Computed values

We ran HSE06 on behierite (tantalum borate) and found that its calculated least direct gap is 5.25 eV. We ran Boltzmann equation in r2SCAN+rVV10, with S's mass set to 79 on Mg₄Te₃S (Pmm2) (temperature: 300, mass of: S, mass: 79.0) and found that its mean lattice thermal conductivity at 300 K by the Boltzmann equation in r2SCAN, with one element's mass changed is 8.97 W/(m K), its lattice thermal conductivity in its best direction at 300 K by the Boltzmann equation in r2SCAN, with one element's mass changed is 10.38 W/(m K), its lattice thermal conductivity in its worst direction at 300 K by the Boltzmann equation in r2SCAN, with one element's mass changed is 7.89 W/(m K), its ratio of the best direction's lattice thermal conductivity to the worst's at 300 K by the Boltzmann equation in r2SCAN, with one element's mass changed is 1.32, its mean lattice thermal conductivity with one isotope of each element at 300 K by the Boltzmann equation in r2SCAN, with one element's mass changed is 9.36 W/(m K) and its mean width of the phonons, as a share of their frequency, at 300 K by the Boltzmann equation in r2SCAN, with one element's mass changed is 0.87 %. We ran HSE06 on K₃Se₂S (P-62m) and found that its calculated band gap is 1.73 eV. We ran PBEsol on a (0001)-oriented surface of SbSiTe₃ (R-3) and found that its surface energy is 0.05 J/m2.